Calculated properties

We ran GGA-PBEsol on a 2-atom Cu cluster on α-cristobalite SiO2(101) with 4.9 NH2 per nm² (lowest form found, unreacted with the surface) (remark: the same calculation in r2SCAN+rVV10 missed its lab check; may include a change of the surface itself; the surface is metastable, as it has a lower form) and found that its binding energy per atom against isolated adatoms (positive if bound) is 0.97 eV, its energy to detach one atom as an isolated adatom is 1.93 eV, its energy per atom relative to the bulk metal is 2.05 eV and its binding energy per atom against free atoms (positive if bound) is 2.02 eV. When the etch step *MoO2F + *F → MoO2F2(g) (the Mo is an adatom, and takes F from the terrace) on Mo(110) with 0.9 F per nm² on its terrace (1.12 nm² cell) is calculated with rev-vdW-DF2//r2SCAN+rVV10 (remark: not checked against measurements), the reaction energy (to the separated products) is 4.29 eV, the reaction energy (to the adsorbed products, before desorption) is 0.54 eV, the desorption energy of the gaseous product is 3.75 eV, the reaction energy (to the adsorbed product in its lowest form found) is 0.23 eV and the desorption energy of the gaseous product (from its lowest adsorbed form found) is 4.06 eV. We ran optB88-vdW//r2SCAN+rVV10 on the reaction C3H9OSi* + H2 → C3H10OSi + H* at a full inhibitor layer of chlorotrimethylsilane (bound by SiMe3Cl + H* → SiC3H9* + HCl; 2.7 per nm²) on OH-terminated amorphous Al2O3 (7.2 OH nm⁻²) (supercell area of 1.11 nm²) (remark: r2SCAN+rVV10 missed its lab check on layers' densities and losses; one patch of a glass that a learned potential made; other bonds change too; the slab has a lower form) and found that its reaction energy (from the separated reactants to the adsorbed products) is 1.09 eV, its reaction energy (from the separated reactants to the separated products) is 2.43 eV and its desorption energy of the gaseous product is 1.35 eV. We ran r2SCAN-D4//PBE0-D3(BJ) on the gas-phase reaction Te(SiMe3)2 + H2O → Te(SiMe3)(OH) + SiHMe3 (remark: not checked against measurements) and found that its reaction enthalpy at 298 K is 136.5 kJ/mol.